We ran r²SCAN+U on CaCrTi(PO4)3 [R3c] and found that its EFG V_zz (P) is -1.65 ×10²¹ V/m² and its asymmetry parameter η of the P EFG tensor is 0.99.
When TiTaCuAu [P4mm] is calculated with r2SCAN, the volume is 15.8 Å^3/atom.
When NaSr2PuTe4 [P2/m] is calculated with r²SCAN+rVV10, the average QTAIM charge of Na is 0.85 e, the average QTAIM charge of Sr is 1.47 e, the average QTAIM charge of Pu is 1.64 e and the average QTAIM charge of Te is -1.36 e.
We ran HSE06 on YSc4As5 [Immm] and found that its computed energy band gap is 0.00 eV.
We ran r2SCAN on La2Mg2Co [P4/mmm] and found that its formation enthalpy is -0.03 eV per atom.
When Sr2CaBiN [P4/mmm] is calculated with GW (G₀W₀@r²SCAN), the computed energy band gap is 0.88 eV.
When Y2MgPt4Ga3 [P-4m2] is calculated with r2SCAN, the absorption cross section per particle volume (C_abs/V) for a small sphere immersed in water, 400 to 700 nm is 25 μm²/μm³ and the absorption cross section per particle volume (C_abs/V) for a small sphere immersed in water, 700 to 1350 nm is 5.4 μm²/μm³.
We ran r2SCAN on La2ReOs2B5 [C2] and found that its mean ε2 over 800–2500 nm (interband only, no Drude term) is 21.